{"compound": "Al2Ni", "space_group": "P-3m1", "method": "DFT-PBEsol", "atomic volume [A^3/atom]": 13.5}
{"compound": "Hf4Ni3P8", "space_group": "P-4m2", "method": "SevenNet-l3i5 (machine-learned potential)", "remark": "without LO-TO splitting", "highest phonon wavenumber at q = 0 (without LO–TO splitting) [1/cm]": 362}
{"compound": "SnHfPb₂O₆", "space_group": "No. 123", "method": "DFT-PBEsol", "softest optical mode frequency at q = 0 (negative if unstable) [1/cm]": -113.1}
{"compound": "InGe₂SbS₅", "system": "freestanding sheet", "method": "DFT-PBEsol", "remark": "doubtful", "EA [eV]": 5.34}
{"compound": "rock-salt GeTe", "method": "PBE0", "calculated lowest direct band-gap energy E_dir [eV]": 0.985}
{"compound": "Al₃LuO₆", "space_group": "No. 146", "method": "SevenNet-l3i5 (machine-learned potential)", "G_VRH [GPa]": 101.2, "polycrystalline Young's modulus (Hill) [GPa]": 258.1, "elastic constant C11 [GPa]": 362.2, "elastic constant C12 [GPa]": 157.6, "elastic constant C13 [GPa]": 98.98, "elastic constant C33 [GPa]": 303.7}
{"compound": "Al₂InAs₃", "space_group": "No. 21", "method": "DFT-PBEsol", "CBM effective mass [m_0]": 0.08}
{"compound": "GaBN₂", "space_group": "No. 187", "method": "rev-vdW-DF2", "atomic volume [A^3/atom]": 12.2}